Computed values

Q: What does HISS give for a Ga dangling bond (backed by two As and one O) near the interface of Al2O3 on Ga-terminated GaAs(001) (0.8 Å into the GaAs from interface 1, the upper cation-terminated (001) face of GaAs against Al2O3, total charge 0, reaction: among the atoms of Ga-H + H′2, a step that breaks Al-H and H-H and forms Ga-H and H-H) (remark: one path at one site in one model; the start was held apart, and is no minimum; not checked against measurements)?
A: The ΔE_rxn is -1.03 eV.

Q: What does HSE06-D3(BJ)//r²SCAN+rVV10 with a CCSD(T) cluster correction give for the etch step (*Si)2(*SiCl)SiCl + Cl(g) → (*Si)2SiCl2 + *SiCl• (Cl• breaking the Si-Si dimer bond; biaxially strained by -2%) on Si(100)-(2×1) passivated with one Cl per dimer atom (two per dimer) (simulation cell with a 1.14 nm² cross-section parallel to the surface) (remark: this method missed its lab check on barriers; a barrierless path may exist; semilocal DFT tends to lower or remove radicals' barriers; the saddle may be that of another motion)?
A: The activation barrier in the reverse direction is 1.20 eV.

Task: estimate the r²SCAN ΔSCF on r²SCAN+rVV10 geometries result for a C atom (in C12H21O5Ti; bonded to 3 C and Ti; C-C 1.38 to 1.52 Å, C-Ti 2.65 Å; one of 2 alike) of the adsorbed product of the step O-Ti(C5Me5)(OMe)2* + O3 → O-Ti(OMe)2(C5Me5O3)* (earlier: Ti(C5Me5)(OMe)3 binds at O-H and loses OMe as MeOH) on α-cristobalite SiO2(101) with 4.9 single silanols per nm² (coverage 0.61 per nm²) (remark: its lab check passed, but had no case like this; the product may have lower forms).
Answer: C 1s binding energy (referenced to the vacuum level of the adsorbate-free surface, calibrated to one measured line) 289.92 eV

Q: What does r²SCAN ΔSCF on r²SCAN+rVV10 geometries give for an S atom (bonded to H and C, and to Ga of the surface; donating an H bond to O) of intact adsorbed EtSH on bare (010) β-Ga2O3 (adsorbed at a surface density of 0.73 × 10¹⁴ per cm²) (remark: not checked against measurements; the surface is metastable, as it has a lower form; at best metastable, as a reacted form is lower)?
A: The S 2p3/2 core-level shift (CLS) referenced to S bonded to H and C in gas-phase C2H5SH is 0.49 eV, the initial-state part of the S 2p3/2 shift (relative to S bonded to H and C in gaseous EtSH) is 2.27 eV and the final-state (screening) part of the S 2p3/2 shift (relative to S bonded to H and C in gaseous EtSH) is -1.78 eV.

Task: estimate the r²SCAN on HSE06 geometries result for a defect pair of an aluminum substitutional on silicon and an aluminum substitutional on silicon (Al(Si)–Al(Si)) in sinoite (disilicon dinitride oxide) (charge +1, spin 3/2, about C1 symmetry, nucleus: Al with 1 O at 1.67 Å and 3 N at 1.79 to 1.89 Å, part of the defect, 1.88 Å from the atom with the most spin).
Answer: ²⁷Al quadrupolar coupling constant -9.79 MHz and integrated spin magnetization in the atom's Voronoi volume -0.008 electrons

Q: What does r²SCAN+rVV10//rev-vdW-DF2 give for the reaction SiFI2* → SiFI* + I* on Ni/Si-terminated NiSi(010) (axes b < a < c) (remark: not checked against measurements)?
A: The reaction energy at infinite separation of the adsorbed species is -1.05 eV.

Q: What does PBEsol give for diffusion of the pair of substitutional Mn and a vacancy on Ni sites in bulk CsCl-type NiAl (remark: not checked against measurements)?
A: The migration energy is 2.70 eV.

Task: estimate the RPBE//rev-vdW-DF2 result for F transfer to the surface (WOF4* → WOF3* + F*) on the Si-terminated (112) slab of tetragonal WSi2 with a preadsorbed W layer of 18.5 atoms nm⁻² (1.24 nm² of surface per periodic cell) (remark: the layer is metastable; only an estimate, as no saddle converged; the top lies below the separated reactants or products).
Answer: Ea,app (from the gas-phase reactant) -4.16 eV

Q: What does r²SCAN+rVV10 give for an unsupported 8-cation-layer (011) slab cleaved from ferroelectric o-Hf0.5Zr0.5O2 (Pca21) (polar c axis, alternate Hf and Zr layers, under -3% biaxial strain, OH⁻/H⁺ capping, 1 of each per 35 Å² cell, OH⁻ on the positive face and H⁺ on the negative face) (remark: not checked against measurements; it may have no barrier to the lower form; only metastable)?
A: The Δd_7,8/d_bulk (cation layers counted from the positive-polarization face) is -12.5 %.

Q: What does r2SCAN give for interstitial Zn at the core of the 30° Shockley partial dislocation with Al core atoms in aluminium antimonide (space group F-43m) (Burgers vector 1/6⟨112⟩, line along ⟨110⟩, glide plane (111), core structure: glide set, with its core atoms paired along the line, one defect per 17.5 Å of line)?
A: The nearest-neighbor distance of Zn in bulk, q = 0 is 2.69 Å, the Lowdin charge of Zn, bulk defect in charge state 0 is 0.83 e and the bulk defect relaxation volume (q = 0) is 11.1 Å³.

Q: What does rev-vdW-DF2 give for HCOOH adsorbed on Mo(321) precovered with 2.4 (Cp) per nm² (1.67 nm² cell) (remark: this method missed its lab check on clean surfaces; the layer has a lower arrangement that the search missed; the clean surface's cell may differ in width)?
A: The change in adsorption energy relative to the clean surface (positive = weaker binding) is 0.13 eV.

Task: estimate the r²SCAN+rVV10//rev-vdW-DF2 result for the dissociation step *CCHCHC(O)CCHCHC → *CCHCHCO + *CCHCHC on the (111) facet of Pt (remark: the same calculation in rev-vdW-DF2 missed its lab check).
Answer: activation energy from the adsorbed reactant 0.86 eV

Q: What does r2SCAN give for the 30 In atoms in amorphous In-Ga-Zn-O (In:Ga:Zn = 5:1:6) (quenched sample no. 6, free of defects) (remark: not checked against measurements; a learned potential made the glass)?
A: The atom-to-atom spread (1σ) of the initial-state In 1s shift is 0.29 eV, the most negative initial-state In 1s XPS chemical shift from the mean binding energy is -0.57 eV and the max. initial-state In 1s BE shift (vs. the mean of these In atoms) is 0.62 eV.

Task: estimate the r²SCAN with semicore states result for an In atom (bonded to 5 O at 2.07 to 2.27 Å) in amorphous indium-gallium oxide (1:2 In:Ga) (quenched sample no. 7, free of defects) (remark: such values missed their lab check, which had only other elements; a learned potential made the glass).
Answer: nuclear quadrupole interaction constant C_Q(¹¹⁵In) 332 MHz

Task: estimate the r2SCAN result for vacancy-compensated Si-doped Zn0.67Mg0.33O in the layered hexagonal phase, kept flat, with 2.08% Si and 2.08% vacancies per cation site (zero external stress, random alloy modelled by one Zn30Mg16SiO48 SQS) (remark: not checked against measurements).
Answer: relative energy (wurtzite phase = 0) 43.7 meV per formula unit

Task: estimate the PBEsol result for polar Pca2₁ HfO2 with cation-site fractions of 12.5% Y and 6.25% Mo (stress-free, single Hf26Y4Mo2O64 special quasirandom structure, collective polarization reversal through the nonpolar tetragonal intermediate) (remark: the same calculation in r2SCAN+rVV10 missed its lab check; probably an upper bound; real films switch at far lower fields).
Answer: intrinsic coercive field from the maximum slope of the switching path, forward 12.5 MV/cm and theoretical intrinsic coercivity from the steepest slope of the polarization-reversal path, backward 9.5 MV/cm

Q: What does r²SCAN+rVV10 give for a single F atom adsorbed on monolayer hexagonal BN (remark: not checked against measurements)?
A: The adsorption energy relative to the free atom (negative = bound) is -1.601 eV.

Q: What does r2SCAN give for vacancy-mediated iridium diffusion in cobalt disilicide (space group Fm-3m) (substitutional on the Co site, paired with V_Co) (remark: not checked against measurements)?
A: The solute–vacancy binding energy (positive = attractive) is 0.00 eV.

Q: What does HISS + one-dimensional multiphonon theory with HSE06 coupling give for a vacancy of O next to interstitial H in monoclinic HfO2 (space group P21/c) (on the O site with 3 Hf neighbours at a mean 2.08 Å, net spin 0 μB at charge +3 and 1 μB at charge +2) (remark: one charge is never the lowest (negative U); the pair isn't bound at some charges; from an extrapolated curve; other routes probably dominate; such values missed their lab check badly, and real capture can be far faster)?
A: The direct multiphonon electron capture cross-section at 300 K, charge state +3 is 9.1e-17 cm².

Task: estimate the LAK on r²SCAN geometries result for Te-substituted BAs (F-43m, As-site dopant fraction 6.25%, dopant concentration 2.3×10²¹ cm⁻³) (periodic dopants in the neutral charge state, lattice vectors of the r2SCAN-relaxed undoped host, spin-orbit effects omitted) (remark: the same calculation in HSE06 missed its lab check).
Answer: Fermi level relative to the valence band maximum 2.069 eV, conduction-electron optical mass m_opt 0.423 m0 and ħω_p 2.73 eV

Q: What does r²SCAN-D4//ωB97X-D3(BJ) give for gaseous B(iPr)3 (name: triisopropylborane)?
A: The AIE is 8.20 eV.

Q: What does r²SCAN+rVV10 give for the reaction Y-O + H2 → Y-H + H-O of one molecule with one Y-O bond in non-crystalline Y2O3 (single representative site, r(Y–O) = 2.49 Å, 5 O on the attacked Y, 4 Y on the leaving O, angles to the bond 102°/114°/115°) (remark: this method missed its lab check on reaction energies; a learned potential made the glass; other bonds change too; the search is unsure in glasses with a metal; the molecule falls apart with no barrier)?
A: The reaction free energy (25 °C, 1 bar of each gas) is 1.33 eV, the reaction free energy (400 °C, 1 bar of each gas) is 1.83 eV and the reaction free energy (900 °C, 1 bar of each gas) is 2.49 eV.

Task: estimate the r²SCAN ΔSCF on r²SCAN+rVV10 geometries result for a Cl atom (in ClMoO2; bonded to Mo) of reacted MoO2Cl2 (split into ClMoO2 (on O and Zr) and Cl (on Zr)) on clean monoclinic ZrO2(001) surface (adsorbed at a surface density of 0.93 × 10¹⁴ per cm²) (remark: its lab check passed, but had no case like this; the surface is metastable, as it has a lower form; other products may be lower).
Answer: Cl 2p3/2 binding energy (referenced to the vacuum level of the adsorbate-free surface, calibrated to one measured line) 204.80 eV

Task: estimate the LAK on r²SCAN geometries result for a Zn atom (bonded to 4 O; 2.36 Å from the defect) at interstitial H (charge -1; as a hydroxyl; nearest metals Zn at 2.2 Å, Zn at 2.4 Å, Ga at 2.5 Å, Ga at 3.0 Å and Ga at 3.0 Å) in amorphous gallium-zinc oxide (1:1 Ga:Zn) (remark: such values missed their lab check; a learned potential made the glass; metals trap two of the electrons; includes a lasting rearrangement of the glass).
Answer: ⁶⁷Zn NQCC (C_Q) 14.0 MHz

Q: What does r2SCAN give for an O atom (bonded to 2 In and 2 Zn; 3.50 Å from the defect) at interstitial H (charge -1; as a hydroxyl; nearest metals Zn at 2.3 Å, Zn at 2.4 Å, In at 2.8 Å, Zn at 3.0 Å and In at 3.0 Å) in amorphous In-Zn oxide (In:Zn = 1:2) (remark: such values missed their lab check; a learned potential made the glass; it may ionize in a larger cell; metals trap two of the electrons, and in HSE06 such forms are almost never as stable as charge +1; the sign means little, as η is near 1)?
A: The ¹⁷O quadrupolar coupling constant C_Q is 2.27 MHz and the quadrupole asymmetry parameter η is 0.93.

Q: What does rev-vdW-DF2 give for C2 adsorbed on (110)-oriented, Al/Co-terminated CoAl after prior adsorption of 6.6 AlCl per nm² (0.91 nm² of surface per periodic cell) (remark: this method missed its lab check on clean surfaces)?
A: The energy of formation from CH4(g) and H2(g) is 3.62 eV.

Q: What does ωB97X-D3(BJ) give for gaseous Pt(CH3N(CH3)NH)(acac) (acac: acetylacetonate)?
A: The permanent electric dipole moment (μ) is 2.89 D.

Q: What does harmonic transition-state theory on optB88-vdW//rev-vdW-DF2 give for the reaction Ti(N(CH3)2)2Cl2* + H* → Ti(N(CH3)2)Cl2* + HN(CH3)2* on Al-terminated Al3Ti(110) precovered with 17.1 H per nm² (1.4 nm² of surface per periodic cell) (remark: the same calculation in rev-vdW-DF2 missed its lab check on clean surfaces' barriers; the layer rearranges into a higher form than its reference, and a lower one may exist; the surface itself rearranges; the search may have missed a lower arrangement of the layer; may be too fast, as any rise to the separated fragments isn't counted)?
A: The log10 of the forward rate constant in s⁻¹ at 200 °C, per site at unit coverages is -2.2, the log10 of the forward rate constant in s⁻¹ at 300 °C, per site at unit coverages is 0.4 and the log10 of the forward rate constant in s⁻¹ at 400 °C, per site at unit coverages is 2.3.

Q: What does r²SCAN+rVV10 give for one Ne atom on free-standing pristine monolayer 1H-MoTe2 (at the transition state for passing through)?
A: The theoretical band gap at Γ for a periodic sheet of 63 atoms is 0.85 eV.

Q: What does LAK on r²SCAN geometries give for an O atom (bonded to 4 Zn; 3.73 Å from the defect) at an O vacancy (charge 0; the missing O was bonded to 1 Ga and 2 Zn; nearest metals Ga at 1.5 Å, Zn at 1.7 Å, Zn at 2.2 Å, Zn at 3.1 Å and Zn at 3.2 Å) in amorphous In-Ga-Zn-O (In:Ga:Zn = 1:1:4) (remark: such values missed their lab check; a learned potential made the glass)?
A: The ¹⁷O quadrupolar coupling constant C_Q is -2.17 MHz.

Task: estimate the HSE06 on r²SCAN geometries result for a Zn atom (neighbours O at 1.89, 1.93 and 1.96 Å; nearest metal Zn at 2.90 Å; 2.07 Å from the defect) at an O vacancy (charge +1; the missing O was bonded to 2 Ga and 1 Zn; nearest metals Ga at 1.7 Å, Ga at 1.7 Å, Zn at 2.1 Å, Zn at 3.6 Å and Zn at 3.8 Å) in amorphous gallium-zinc oxide (2:1 Ga:Zn) (remark: a learned potential made the glass; this form is never the stable one in HSE06).
Answer: integrated s spin density within the atom's PAW sphere 0.000 electrons, p-orbital spin population in the atom's PAW sphere 0.008 electrons and d-orbital spin population in the atom's PAW sphere 0.010 electrons

Task: estimate the r²SCAN on HSE06 geometries result for a defect pair of a hafnium substitutional on aluminum and a magnesium substitutional on aluminum (Hf(Al)–Mg(Al)) in alpha-aluminum(III) oxide (space group R-3c) (charge -1, spin 1/2, about C3 symmetry, nucleus: Al with 6 O at 1.85 to 1.98 Å, 5.07 Å from the atom with the most spin, mean of 3 alike) (remark: the isotropic part lacks core polarization).
Answer: ²⁷Al Fermi contact coupling A_iso 5.40 MHz and ²⁷Al anisotropic hyperfine constant b (A∥ = a + 2b) 0.31 MHz